First-principles data

am-SiO2 with a surface OH concentration of 4.1 per nm², surface O atom (bonded to Si, and to Hf of the adsorbate; 0.6 Å below the adsorbate-free surface's top heavy atom) beside reacted HfCp(NMe2)3 (turned into C11H24HfN3 (with H from the slab, on O)), surface coverage 0.69 nm⁻² | r2SCAN on r2SCAN+rVV10 geometries (remark: one small patch, and a learned potential made the glass; the surface is metastable, as it has a lower form; other products may be lower) | Q_Bader of O (ground state): -1.50 e | final-state partial charge on O from Bader analysis, including the charge of the core hole: -0.85 e